| Compound | Space group | Case | Method | Remark | ZPE-uncorrected E$_{bind}$(I_i–vacancy) with attraction taken as positive [eV] | Interstitial I–vacancy binding energy including zero-point energy (positive = attractive) [eV] |
|---|---|---|---|---|---|---|
| trinickel silicide | Pm-3m, cubic | I bound to the Ni vacancy, I coordination: 11 Ni + 1 Si, one Si atom shifted from Si site to Ni site | r2SCAN | not checked against measurements; the lowest interstitial has a host atom off its site, which may take a high barrier to reach; the whole cell distorts with the interstitial, so it may depend much on the cell's size; the small cell strains the interstitial, raising its energy | 4.40 | 4.40 |